Calculated properties

Within PBEsol, MgO: MgO with 2 B, 1 C and 2 O added, and 2 Mg removed, structure 5e1156 is found to have an energy relative to the starting structure of 0.18 eV.
Si with 3 Si atom(s) removed and 1 B atom(s) added (charge state −2, configuration 908150) was studied in PBEsol, where its energy relative to the starting structure equals -1.24 eV.
HfO2: monoclinic HfO2 with 1 N and 1 Si added, and 1 O removed, in charge state +2, structure 81e163 was studied in PBEsol, where its energy relative to the starting structure equals -1.24 eV.
SiO2: α-quartz with 1 N added and 2 O removed, in charge state +1, structure 8e3ef9 was studied in PBEsol, where its energy relative to the starting structure equals -1.35 eV.
SiC: 4H-SiC with 1 B, 2 C and 1 N added, and 1 Si removed, in charge state +1, structure dee9c6 was studied in r2SCAN, where its energy relative to the starting structure equals -0.15 eV.
BN: monolayer hexagonal BN with 3 C and 1 O added, and 3 B removed, structure 8c8579 was studied in PBEsol, where its energy relative to the starting structure equals -2.29 eV.
Within PBEsol, Al2O3: α-Al2O3 with 1 C and 1 H added, and 1 Al and 2 O removed, in charge state +2, structure d49d94 is found to have an energy relative to the starting structure of -1.56 eV.
Cu: the Cu(100) surface with 2 Cu and 1 Si added, structure 1efc69 was studied in PBEsol, where its energy relative to the starting structure equals -0.69 eV.